* monoclinic Y4AlCl5 (space group #12): r²SCAN+D3(BJ)-ATM ΔHf -1.84 eV/atom
* orthorhombic Mn3Co5 (space group #25): MACE-MPA-0 (machine-learned potential) ΔHf 0.03 eV/atom
* Ba6GaSb2 (space group P-62m): HSE (remark: doubtful: it includes the strain energy of another functional's geometry) ΔHf -0.76 eV/atom
* rhombohedral Pt2AuSn4 (space group #166): BEEF-vdW (remark: doubtful: it includes the strain energy of another functional's geometry) ΔHf -0.34 eV/atom